We ran PBEsol ΔSCF on r²SCAN+rVV10 geometries on a surface Zr atom (bonded to 5 O, and to C of the adsorbate; 1.0 Å below the adsorbate-free surface's top heavy atom) beside reacted CF2 (split into CF (on O and Zr) and F (on Zr)) on pristine monoclinic ZrO2(-111) (surface coverage 0.75 nm⁻²) (remark: its lab check passed, but had no case like this; other products may be lower; less sure for a transition metal in a compound) and found that its EB(Zr 3d5/2) − EB(substrate Zr 3d5/2) is -0.08 eV.
When a Zr atom (bonded to 4 Cl, and to 4 W of the surface) of intact adsorbed ZrCl4 on adsorbate-free W(110) (surface coverage 0.88 nm⁻²) is calculated with r²SCAN ΔSCF on r²SCAN+rVV10 geometries (remark: not checked against measurements; partly dissociated, with a bond stretched by over 18%; less sure for a transition metal in a compound), the XPS chemical shift of Zr 3d5/2 vs. Zr bonded to 4 Cl in ZrCl4(g) (adsorbate-free surface work function added) is -4.77 eV, the initial-state Zr 3d5/2 binding energy shift (vs. Zr bound to 4 Cl in gaseous ZrCl4, work function of the adsorbate-free surface added) is -1.32 eV and the final-state (FS) term of the Zr 3d5/2 CLS (ref. Zr bound to 4 Cl in ZrCl4 gas, adsorbate-free surface WF added) is -3.45 eV.